Calculations on PH₃ on Ru(0001) with one hcp-hollow O per four surface Ru atoms in a (2×2) arrangement (intact molecule, surface coverage 0.99 nm^-2) with r²SCAN+rVV10 (remark: at best metastable, as a reacted form is lower in r2SCAN+rVV10) yield a net Bader charge on the adsorbate of 0.20 e and a work function change on adsorption of -0.59 eV.
With r²SCAN+rVV10, we obtain for BMe3 adsorbed on Si(100)-(2×1), with one H on each dimer atom (intact molecule, surface coverage 0.85 nm^-2) a net Bader charge on the adsorbate of -0.02 e and a vacuum level shift on adsorption of -0.04 eV.
With rev-vdW-DF2, we obtain for atomic O adsorbed on Ni/Si-terminated NiSi(111) a net Bader charge on the adsorbate of -1.60 e, a work function change on adsorption (one adsorbate per 1.16 nm²) of 0.10 eV and a highest harmonic wavenumber of the adsorbate of 568 cm-1.
Calculations on C2 on the (110) surface of molybdenum with rev-vdW-DF2 yield a net Bader charge on the adsorbate of -1.46 e, a work function change on adsorption (one adsorbate per 1.12 nm²) of 0.13 eV and a highest harmonic wavenumber of the adsorbate of 1338 cm-1.
Calculations on Al(CH3)3 adsorbed on Al/Ni-terminated NiAl(110) precovered with 0.6 iPr-amd per nm² (1.64 nm² cell, iPr-amd: N,N'-diisopropylacetamidinate) with rev-vdW-DF2 yield a net Bader charge on the adsorbate of -0.22 e, a work function change on adsorption of 0.08 eV and a highest harmonic wavenumber of the adsorbate of 3003 cm-1.
With r²SCAN+rVV10, we obtain for NH₂ adsorbed at the bare (001) face of monoclinic HfO₂ (intact molecule, surface coverage 0.95 nm^-2) (remark: the surface is metastable, as it has a lower form) a net Bader charge on the adsorbate of -0.33 e, a vacuum level shift on adsorption of -0.42 eV and a magnitude of the adsorbate's Hirshfeld spin moment of 0.39 μB.
With rev-vdW-DF2, we obtain for Mo(HCl)NCl adsorbed on Mo/N-terminated β-Mo2N(001) a net Bader charge on the adsorbate of -0.77 e, a work function change on adsorption (one adsorbate per 1.08 nm²) of -0.16 eV and a highest harmonic wavenumber of the adsorbate of 2779 cm-1.
With rev-vdW-DF2, we obtain for SiF₂ adsorbed on Si-terminated C54 TiSi₂(111) with 17.6 × 10¹⁴ atoms/cm² of predeposited Si (slab cell with a surface area of 1.36 nm²) (remark: the surface itself rearranges; the layer rearranges into a lower form than its reference; the layer has a lower arrangement that the search missed; the search may have missed a lower arrangement of the layer) a net Bader charge on the adsorbate of -0.09 e, a work function change on adsorption of 0.35 eV and a highest harmonic wavenumber of the adsorbate of 852 cm-1.
Calculations on ring-C6 adsorbed on Ir(111) (ring-C6: a ring of bare carbon atoms) with rev-vdW-DF2 yield a net Bader charge on the adsorbate of -1.04 e, a work function change on adsorption (one adsorbate per 1.03 nm²) of -0.30 eV and a highest harmonic wavenumber of the adsorbate of 1137 cm-1.
With r²SCAN+rVV10, we obtain for Sn(OtBu)4 adsorbed on hydroxylated α-Al2O3(0001), with 15.3 bridging OH per nm² (intact molecule, surface coverage 0.73 nm^-2) a net Bader charge on the adsorbate of 0.01 e and a vacuum level shift on adsorption of -0.01 eV.
Calculations on GaMe3 adsorbed on α-cristobalite SiO2(101) with 4.9 Si-CH3 per nm² (coverage 0.61 per nm², intact) with r²SCAN+rVV10 yield a net Bader charge on the adsorbate of 0.01 e and a vacuum level shift on adsorption of 0.01 eV.
Calculations on H₂ on CO-precovered Rh(111) (9.9 CO/nm²) (slab cell with a surface area of 1.01 nm²) with rev-vdW-DF2 yield a net Bader charge on the adsorbate of 0.09 e, a work function change on adsorption of -0.10 eV and a highest harmonic wavenumber of the adsorbate of 2974 cm-1.
Calculations on O adatom on clean Re(0001) (surface coverage 0.95 /nm²) with r²SCAN+rVV10 yield a net Bader charge on the adsorbate of -1.06 e, a work function change on adsorption of 0.01 eV and a magnitude of the adsorbate's Hirshfeld spin moment of 0.00 μB.
With r²SCAN+rVV10, we obtain for Mo(CO)₆ on an isolated monolayer of WSe₂ (intact molecule, surface coverage 0.66 nm^-2) a net Bader charge on the adsorbate of -0.04 e and a vacuum level shift on adsorption of -0.03 eV.
With rev-vdW-DF2, we obtain for Nb(CO)* on Si-terminated NbSi₂(10-12) (remark: the surface itself rearranges) a net Bader charge on the adsorbate of -0.75 e, a work function change on adsorption (one adsorbate per 1.53 nm²) of -0.05 eV and a highest harmonic wavenumber of the adsorbate of 1037 cm-1.
With rev-vdW-DF2, we obtain for SiHCH₃/TiSi(210) (Si termination, lattice parameters b < c < a) a net Bader charge on the adsorbate of -0.31 e, a work function change on adsorption (one adsorbate per 0.97 nm²) of -0.37 eV and a highest harmonic wavenumber of the adsorbate of 3038 cm-1.